With rev-vdW-DF2, we obtain for SiBr3CH3* on Si-terminated HfSi(210) (cell axes b < c < a) a minimum adsorbate–surface Br–Hf distance of 2.87 angstrom, an internal C-H bond length of the adsorbate of 1.10 angstrom, an internal C-Si bond length of the adsorbate of 1.85 angstrom and a r_max(Si–Br), adsorbate-internal bonds of 2.30 angstrom.